Calculated properties

According to r²SCAN shifted to the HSE06 gap, rhombohedral CsCuF6 (R-3m) has a refractive index extrapolated to infinite wavelength of 1.84, an electronic contribution to the dielectric constant of 3.37, a n(589 nm) of 1.99, a Δn(λ → ∞) of 0.069, a refractive-index anisotropy at 589 nm of 0.109 and an Abbe no. of 5.5.
According to DFT (r2SCAN), monoclinic MgPdSn3 (C2/m) has a stiffness coefficient c11 of 97.3 GPa, a stiffness coefficient c12 of 51.0 GPa, a stiffness coefficient c13 of 51.7 GPa, a stiffness coefficient c22 of 106 GPa, a stiffness coefficient c23 of 36.9 GPa and a stiffness coefficient c33 of 100 GPa.